{"formula": "GaNi4Fe2Mn", "sg": "Amm2", "xc": "WC", "remark": "doubtful: it includes the strain energy of another functional's geometry", "energy of mixing ΔE_mix (reference states: MnFe6Ga and MnNi6Ga, both in space group P-6m2) [meV/atom]": 52.17}